Simulation summary

ZnGa2GeO6 (P-3m1)
functional: DFT (r2SCAN)
unit cell dimension a: 3.017 Å
unit-cell parameter c: 14.25 Å